{"formula": "BaPtZn", "sg": "P63/mmc", "case": "Cd substituting for Zn, 1 in 12", "xc": "r²SCAN", "substitution energy [eV]": 0.27}
{"formula": "MgC2", "case": "thin film exposing the (110) face, roughly 14 angstroms thick", "xc": "TASK", "calculated smallest direct gap [eV]": 2.920}
{"formula": "BaNiGa2(001) slab", "sg": "Cmcm, #63", "case": "film 10.6 angstroms in thickness", "xc": "HSE06", "calculated band gap [eV]": 0.00}
{"formula": "CaPbGeO4", "sg": "Fdd2", "xc": "SevenNet-0 (machine-learned potential)", "highest zone-centre vibration of the computed cell [cm⁻¹]": 696.3}
{"formula": "KScO2", "sg": "P63/mmc", "case": "(11-20) surface, 8.0 Å film", "xc": "SG4", "electron affinity [eV]": 0.84}
{"formula": "Ga2Te5", "sg": "I4/m, #87", "case": "copper substitutional on tellurium (4-fold site), 1 of 20 replaced", "xc": "LDA", "remark": "doubtful: it includes the strain energy of another functional's geometry", "substitution energy [eV]": 0.90}
{"formula": "Ta5Mn4Rh", "sg": "P4/mmm", "case": "(101) surface, 11.8 Å film", "xc": "r2SCAN+rVV10", "density of states within about 0.2 eV of the Fermi level [states/eV per atom]": 0.574, "spin polarisation near the Fermi level [%]": -2.57, "largest spin moment on one atom [μB]": 4.081}
{"formula": "BSF", "sg": "P21/m, #11", "case": "bromine substitutional on sulfur, 1 of 16 replaced", "xc": "r2SCAN+D3(BJ)", "lattice constant a [Å]": 4.933, "lattice constant b [Å]": 3.130, "lattice constant c [Å]": 6.062, "change in volume per atom [%]": 2.655}